Computed values

Crystal	Symmetry	Case	Theory	Remark	Result
the Σ7 (111) twist grain boundary in diamond-cubic Si	-	-	DFT-r2SCAN	may depend on the cell's size	nearest-neighbor Si-Si distance 2.28 Å
SiC	P63mc	Si on C's site at the double Shockley stacking fault (6,2) on (0001), 4H polytype, Zhdanov numbers counted towards the Si face, charge 0	r²SCAN (VASP)	-	nearest-neighbor Si–Si distance at the site closest to the fault plane 2.143 Å; distance of the Si atom from its nominal position when occupying the site nearest the fault plane 0.01 Å; minimum Si–Si separation far from the fault plane 2.146 Å; distance of the Si atom from its ideal site in the bulk-like region far from the fault 0.02 Å; ΔV_rel at a site remote from the fault plane 15.7 Å³
(107) symmetric tilt boundary with tilt axis [010] in C11b WSi2	-	-	DFT-r2SCAN	-	nearest-neighbor Si-Si distance (shortest) 2.25 Å; minimum Si-W distance 2.50 Å; nearest-neighbor W-W distance (shortest) 3.12 Å
gaseous Si5H12⁺	-	doublet, cation of: neopentasilane	ωB97X-D3(BJ)	-	shortest Si-Si distance (center to ligand) 2.340 Å; longest Si-Si distance (center to ligand) 2.423 Å; smallest Si-Si-Si angle (at the central atom) 77 degrees; largest Si-Si-Si angle (at the central atom) 124 degrees
CoSi2	Fm-3m	fluorite lattice, [111] tensile loading under constant 4 GPa hydrostatic confinement, all other strains free to relax, stress and strain as increments from the hydrostatic preload	DFT-r2SCAN	the structure may change to another form before the highest stress; past the first instability in r2SCAN	minimum Si–Si distance at maximum stress among atoms that are neighbors in the unstrained crystal 2.5 Å; largest separation of initially neighboring silicon atoms at the highest stress reached 3.24 Å; shortest interatomic distance d(Co–Si) at the highest stress for pairs that were neighbours before straining 2.37 Å; longest Co-Si distance at maximum stress among pairs that are neighbours in the undeformed lattice 2.77 Å
(111) twin boundary in TiSi2 with the C54 structure	-	cell setting with a < b < c	DFT-r2SCAN	-	nearest-neighbor Si-Si distance (shortest) 2.41 Å; minimum Si-Ti distance 2.53 Å; nearest-neighbor Ti-Ti distance (shortest) 2.93 Å
MoSi2	I4/mmm	C11b structure, under a constant hydrostatic pressure of 8 GPa, in shear on (110) along [1-11], other stresses relaxed, stress and strain counted from the hydrostatic state	DFT-r2SCAN	-	minimum Si–Si distance at maximum stress among atoms that are neighbors in the unstrained crystal 2.47 Å; largest separation of initially neighboring silicon atoms at the highest stress reached 2.94 Å; shortest interatomic distance d(Mo–Si) at the highest stress for pairs that were neighbours before straining 2.5 Å; longest Mo-Si distance at maximum stress among pairs that are neighbours in the undeformed lattice 2.88 Å
beta-ZrSi	-	-	rev-vdW-DF2	-	nearest-neighbor Si-Si distance 2.452 Å; minimum Si-Zr distance 2.737 Å; nearest-neighbor Zr-Zr distance 3.377 Å